Q: What does r2SCAN meta-GGA give for substitutional Fe on the Ga site plus added H near the a-SiO2/a-InGaZnO4 heterointerface (interface model 2) (d_int = 4.1 Å (in a-InGaZnO4, from interface #1)) (remark: one site in one model; an unsure charge correction; not checked against measurements)?
A: The binding energy versus interstitial H 5.0 Å into amorphous InGaZnO4, positive if bound, p-type limit with EF at the a-InGaZnO4 VBM is 0.46 eV.